crystal; system; method; remark; log10(R_W(110)/R_Si3N4) for uptake at 150 °C; log10(R_W(110)/R_Si3N4) for uptake at 250 °C; log10(R_W(110)/R_Si3N4) for uptake at 350 °C
bare W(110) versus amorphous Si3N4 with 4.3 NH2 and 4.3 NH per nm²; "initial uptake of tetrakis(tert-butoxo)hafnium after the inhibitor acetic acid (100 Pa; a layer with a one-molecule gap in each cell wherever it stays), precursor at 10 Pa"; transition-state theory on r²SCAN+rVV10 (no better than guessing on published processes); "this method missed its lab check on sticking probabilities; first steps on ideal surfaces, not a film's selectivity; one patch of a glass that a learned potential made; the slab has a lower form; this approach missed its lab check on selectivity; uptake on W(110) is rough"; -14.8; -12.0; -10.1